Simulation summary

Formula & Space group & Case & Functional & Remark & C$_{Q}$(⁶⁹Ga) [MHz] & ∫(ρ↑ − ρ↓) dV over the atom's Voronoi cell [electrons] \\
\hline
wurtzite GaN & P63mc & In on Ga's site next to a vacancy of N, charge 0, spin 1/2, about Cs symmetry, nucleus: Ga with 4 N at 1.93 to 1.95 Å, 3.14 Å from the atom with the most spin & PBEsol on HSE06 geometries & - & 3.01 & 0.013 \\
beta-Ga$_{2}$O$_{3}$ & - & O–Ti defect pair ($\mathrm{O_{i}}$–$\mathrm{Ti_{Ga}}$), charge 0, spin 1/2, on the Ga site with 6 O at a mean 2.00 Å, about C1 symmetry, nucleus: Ga with 4 O at 1.83 to 1.90 Å, 2.38 Å from the atom with the most spin & DD-PBE0 on HSE06 geometries & this charge is never the stable one & 25.0 & -0.005 \\